[harmonic transition-state theory on r2SCAN+rVV10//rev-vdW-DF2] cleavage of chlorine from surface-bound SiCl2N(CH3)2, with SiClN(CH3)2 and Cl both staying adsorbed, on NiSi2(111) terminated by silicon (remark: the same calculation in rev-vdW-DF2 missed its lab check on barriers): log10 of the forward rate constant in s⁻¹ (200 °C) = 5.3, log10 of the forward rate constant in s⁻¹ (300 °C) = 6.3, log10 of the forward rate constant in s⁻¹ (400 °C) = 7.1, log10 of the backward rate constant in s⁻¹ (300 °C, per site at unit coverages) = 3.9
[harmonic transition-state theory on rev-vdW-DF2] reaction AlH2(CH3CH(CH3)O)* → AlH2* + CH3CH(CH3)O* on Al-terminated γ-TiAl(110) (remark: this method missed its lab check on barriers): log10 of the forward rate constant in s⁻¹ (200 °C) = 7.3, log10 of the forward rate constant in s⁻¹ (300 °C) = 8.2, log10 of the forward rate constant in s⁻¹ (400 °C) = 8.9, log10 of the backward rate constant in s⁻¹ (300 °C, per site at unit coverages) = 10.5, log10 of the reaction probability per collision from the gas (300 °C) = 0.0
[harmonic transition-state theory on rev-vdW-DF2] the reaction Al(C2H5)(acac)* → Al(acac)* + C2H5* on Al-terminated RuAl(100), acac: acetylacetonate (remark: this method missed its lab check on barriers): log10 of the forward rate constant in s⁻¹ (200 °C) = -3.2, log10 of the forward rate constant in s⁻¹ (300 °C) = -0.5, log10 of the forward rate constant in s⁻¹ (400 °C) = 1.4, log10 of the backward rate constant in s⁻¹ (300 °C, per site at unit coverages) = 4.7
[harmonic transition-state theory on optB88-vdW//rev-vdW-DF2] the reaction SiClCH2CHCH2* → CH2CHCH2* + SiCl* on Si-terminated IrSi(011) (axes b < a < c) (remark: the same calculation in rev-vdW-DF2 missed its lab check on barriers; no saddle was found on the path): log10 of the forward rate constant in s⁻¹ (200 °C) = 7.1, log10 of the forward rate constant in s⁻¹ (300 °C) = 8.7, log10 of the forward rate constant in s⁻¹ (400 °C) = 9.7, log10 of the backward rate constant in s⁻¹ (300 °C, per site at unit coverages) = 9.5